{"formula": "wurtzite GaN with In on 33.3% of the cation sites", "case": "(0001) film at +2% biaxial strain, one quasi-random Ga32In16N48 cell, uniform polarization reversal through the layered hexagonal structure", "xc": "HSE06 on r2SCAN+rVV10 geometries", "theoretical VBM–CBM gap (at the transition state) [eV]": 2.17}
{"formula": "wz-GaN:Mg,Hf with 8.33% Mg and 8.33% Hf as percentages of all cation sites", "case": "(0001) film, +2% epitaxial strain, one Ga40Mg4Hf4N48 SQS supercell", "xc": "HSE06 on r2SCAN+rVV10 geometries", "remark": "this method missed its lab check", "theoretical VBM–CBM gap (counting any defect levels) [eV]": 2.89}
{"formula": "tetragonal P42/nmc Hf0.5Zr0.5O2 with Ti substituting 6.25% of the cations", "case": "+1% biaxial strain relative to the polar phase's (111) plane, lowest-energy orientation for this phase, one Hf15Zr15Ti2O64 SQS cell", "xc": "r²SCAN", "remark": "not checked against measurements; the tetragonal cell has distorted in this method", "theoretical VBM–CBM gap (counting any defect levels) [eV]": 3.79}
{"formula": "tetragonal (P42/nmc) ZrO2 with Ge on 12.5% of the cation sites, with the dopants filling adjacent cation planes in turn, normal to the polar phase's b axis", "case": "stress-free, Zr28Ge4O64 cell", "xc": "r²SCAN", "remark": "not checked against measurements", "theoretical VBM–CBM gap (counting any defect levels) [eV]": 4.46}
{"formula": "5-layer stack of WSe2 in AbA BcB CbC AcA CaC stacking", "case": "stacking listed bottom to top, anions in uppercase", "xc": "rev-vdW-DF2 with spin-orbit coupling", "remark": "not checked against measurements", "theoretical VBM–CBM gap [eV]": 0.93}
{"formula": "180° polarization domain wall on (10-10) in wurtzite-structure CdSe", "case": "m-plane IDB*, -3% basal-plane biaxial strain", "xc": "HSE06 on r2SCAN+rVV10 geometries", "remark": "not checked against measurements; small changes of the gap are unreliable", "theoretical VBM–CBM gap (of a single domain, on the supercell's k-mesh) [eV]": 1.46, "theoretical VBM–CBM gap (with the walls, on the supercell's k-mesh) [eV]": 1.50, "VBM position relative to the single-domain VBM [eV]": -0.01, "conduction band edge relative to a single domain's [eV]": 0.04}
{"formula": "HfO2:Er (Pca2₁, 6.25% cation-site substitution, 1.56% of O sites vacant for charge balance)", "case": "(111) film, 0% epitaxial strain, one Hf30Er2O63 SQS supercell", "xc": "HSE06 on r2SCAN+rVV10 geometries", "remark": "not checked against measurements; 4f levels left out", "theoretical VBM–CBM gap (counting any defect levels) [eV]": 4.93}
{"formula": "4-layer MoS2 nanosheet with AbA–BcB–AbA–BcB interlayer registry", "case": "stacking listed bottom to top, anions in uppercase", "xc": "HSE06 on r2SCAN+rVV10 geometries", "remark": "not checked against measurements", "theoretical VBM–CBM gap [eV]": 1.53}
{"formula": "wurtzite GaN with La on 33.3% of the cation sites", "case": "stress-free, one quasi-random Ga32La16N48 cell", "xc": "HSE06 on r2SCAN+rVV10 geometries", "remark": "this method missed its lab check", "theoretical VBM–CBM gap (counting any defect levels) [eV]": 2.29}
{"formula": "Al0.75Sc0.25N (wurtzite), La content 8.33% of cation sites", "case": "(0001) film, +3% epitaxial strain, one Al32Sc12La4N48 SQS supercell", "xc": "HSE06 on r2SCAN+rVV10 geometries", "remark": "this method missed its lab check", "theoretical VBM–CBM gap (counting any defect levels) [eV]": 3.58}
{"formula": "a parallel bilayer of WS2 on MoS2 in AbA CaC stacking", "case": "sites lettered from the bottom, anions in capitals, strained to a common lattice", "xc": "HSE06 on r2SCAN+rVV10 geometries", "remark": "not checked against measurements", "theoretical VBM–CBM gap [eV]": 1.65}
{"formula": "La,Al-codoped polar orthorhombic (Pca2_1) ZrO2 with La on 3.12% and Al on 3.12% of the cation sites and compensating vacancies on 1.56% of the O sites", "case": "0 GPa, one Zr30LaAlO63 quasirandom supercell, lowest of the unconstrained ferroelectric switching paths found, 32 formula units", "xc": "HSE06 on r2SCAN+rVV10 geometries", "theoretical VBM–CBM gap (at the transition state) [eV]": 5.14}
{"formula": "Ca-doped, O-deficient tetragonal Hf0.5Zr0.5O2 (P42/nmc) with Ca on 6.25% of cation sites and compensating vacancies on 3.12% of O sites", "case": "unstressed, disorder represented by a single Hf15Zr15Ca2O62 quasirandom cell", "xc": "HSE", "remark": "not checked against measurements; the tetragonal cell is distorted, and is tetragonal only on average", "theoretical VBM–CBM gap (counting any defect levels) [eV]": 5.67}
{"formula": "tetragonal (P42/nmc) ZrO2 with Y on 12.5% of the cation sites and compensating vacancies on 3.12% of the O sites, with the dopants filling adjacent cation planes in turn, normal to the polar phase's a axis", "case": "stress-free, Zr28Y4O62 cell", "xc": "GGA-PBEsol", "remark": "not checked against measurements", "theoretical VBM–CBM gap (counting any defect levels) [eV]": 3.93}
{"formula": "monoclinic (P21/c) ZrO2 with Ce on 6.25% of the cation sites", "case": "stress-free, one quasi-random Zr30Ce2O64 cell", "xc": "HSE06 on r2SCAN+rVV10 geometries", "remark": "not checked against measurements", "theoretical VBM–CBM gap (counting any defect levels) [eV]": 4.09}
{"formula": "tetragonal P42/nmc ZrO2 with Gd and Nb substituting 12.5% and 12.5% of the cations, respectively", "case": "unstressed, disorder represented by a single Zr24Gd4Nb4O64 quasirandom cell", "xc": "r2SCAN+rVV10", "remark": "not checked against measurements; 4f levels left out", "theoretical VBM–CBM gap (counting any defect levels) [eV]": 3.74}
{"formula": "ZrO2:Sr (Pca2₁, 9.38% cation-site substitution, 4.69% of O sites vacant for charge balance)", "case": "unstressed, disorder represented by a single Zr29Sr3O61 quasirandom cell", "xc": "r2SCAN+rVV10", "remark": "not checked against measurements", "theoretical VBM–CBM gap (counting any defect levels) [eV]": 4.02}
{"formula": "wurtzite AlN with B on 4.17% of the cation sites", "case": "(0001) film at 0% biaxial strain, one quasi-random Al46B2N48 cell", "xc": "HSE06 on r2SCAN+rVV10 geometries", "remark": "this method missed its lab check", "theoretical VBM–CBM gap (counting any defect levels) [eV]": 5.66}
{"formula": "Hf0.75Zr0.25O2:Sr (Pca2₁, 6.25% cation-site substitution, 3.12% of O sites vacant for charge balance)", "case": "unstressed, disorder represented by a single Hf23Zr7Sr2O62 quasirandom cell", "xc": "HSE", "remark": "not checked against measurements", "theoretical VBM–CBM gap (counting any defect levels) [eV]": 5.13}
{"formula": "monoclinic (P21/c) Hf0.5Zr0.5O2 with Ba on 3.12% of the cation sites and compensating vacancies on 1.56% of the O sites", "case": "clamped to the polar phase's (111) plane at +1% biaxial strain, in its own lowest orientation, one quasi-random Zr16Hf15BaO63 cell", "xc": "r2SCAN+rVV10", "remark": "not checked against measurements", "theoretical VBM–CBM gap (counting any defect levels) [eV]": 4.28}
{"formula": "tetragonal (P42/nmc) ZrO2 with Mg on 6.25% of the cation sites and compensating vacancies on 3.12% of the O sites", "case": "clamped to the polar phase's (111) plane at -2% biaxial strain, in its own lowest orientation, one quasi-random Zr30Mg2O62 cell", "xc": "HSE06 on r2SCAN+rVV10 geometries", "remark": "not checked against measurements", "theoretical VBM–CBM gap (counting any defect levels) [eV]": 5.66}
{"formula": "rs-Al0.75Sc0.25N with 2.08 cation% In", "case": "unstressed, disorder represented by a single Al35Sc12InN48 quasirandom cell", "xc": "r²SCAN", "remark": "the same calculation in HSE06 missed its lab check", "theoretical VBM–CBM gap (counting any defect levels) [eV]": 2.26}
{"formula": "polar orthorhombic (Pca21) ZrO2 with Y on 6.25% of the cation sites and compensating vacancies on 1.56% of the O sites, with the dopants filling adjacent cation planes in turn, normal to the polar phase's b axis", "case": "Zr30Y2O63 cell relaxed to zero stress, P reversal in 32 f.u., lowest-energy path obtained with no constraints imposed", "xc": "HSE06 on r2SCAN+rVV10 geometries", "theoretical VBM–CBM gap (at the transition state) [eV]": 5.21}
{"formula": "wz-GaN:Zn,Ge with 4.17% Zn and 4.17% Ge as percentages of all cation sites", "case": "unstressed, disorder represented by a single Ga44Zn2Ge2N48 quasirandom cell", "xc": "r2SCAN+rVV10", "remark": "the same calculation in HSE06 missed its lab check", "theoretical VBM–CBM gap (counting any defect levels) [eV]": 2.11}
{"formula": "Y-doped monoclinic Hf0.5Zr0.5O2 (P21/c) with Y on 6.25% of cation sites and charge-compensating vacancies on 1.56% of O sites", "case": "-1% biaxial strain relative to the polar phase's (001) plane, lowest-energy orientation for this phase, one Hf15Zr15Y2O63 SQS cell", "xc": "HSE06 on r2SCAN+rVV10 geometries", "remark": "not checked against measurements", "theoretical VBM–CBM gap (counting any defect levels) [eV]": 5.30}
{"formula": "layered hexagonal (held flat) Al0.75Sc0.25N with Zn on 4.17% of the cation sites and O on 4.17% of the anion sites", "case": "stress-free, one quasi-random Al34Sc12Zn2N46O2 cell", "xc": "HSE06 on r2SCAN+rVV10 geometries", "remark": "this method missed its lab check", "theoretical VBM–CBM gap (counting any defect levels) [eV]": 3.06}
{"formula": "rocksalt-structured AlN with 4.17% of its cation sites taken by Mg and 2.08% by V", "case": "unstressed, disorder represented by a single Al45Mg2VN48 quasirandom cell", "xc": "HSE06 on r2SCAN+rVV10 geometries", "remark": "this method missed its lab check", "theoretical VBM–CBM gap (counting any defect levels) [eV]": 1.54}
{"formula": "polar orthorhombic (Pca21) HfO2 with In on 12.5% of the cation sites and compensating vacancies on 3.12% of the O sites", "case": "stress-free, one quasi-random Hf28In4O62 cell, lowest unconstrained path found for polarization reversal in 32 formula units", "xc": "HSE06 on r2SCAN+rVV10 geometries", "remark": "the saddle is unconfirmed", "theoretical VBM–CBM gap (at the transition state) [eV]": 5.47}
{"formula": "(110) rs-MgO/rs-BeO SL", "case": "m = 4 and n = 2 cation layers, stress σ = 0, P21", "xc": "DD-PBE0 on r2SCAN+rVV10 geometries", "remark": "not checked against measurements", "theoretical VBM–CBM gap [eV]": 8.17}
{"formula": "Sr-doped, O-deficient tetragonal ZrO2 (P42/nmc) with Sr on 3.12% of cation sites and compensating vacancies on 1.56% of O sites", "case": "-1% biaxial strain relative to the polar phase's (111) plane, lowest-energy orientation for this phase, one Zr31SrO63 SQS cell", "xc": "HSE06 on r2SCAN+rVV10 geometries", "remark": "not checked against measurements", "theoretical VBM–CBM gap (counting any defect levels) [eV]": 5.57}
{"formula": "tetragonal P42/nmc HfO2 with Sn substituting 3.12% of the cations", "case": "unstressed, disorder represented by a single Hf31SnO64 quasirandom cell", "xc": "HSE", "remark": "not checked against measurements", "theoretical VBM–CBM gap (counting any defect levels) [eV]": 6.00}
{"formula": "rutile-type TiO2", "case": "(111) layer biaxially strained by -2%, C2/m space group", "xc": "DD-PBE0 on r2SCAN+rVV10 geometries", "remark": "not checked against measurements", "theoretical VBM–CBM gap [eV]": 3.01}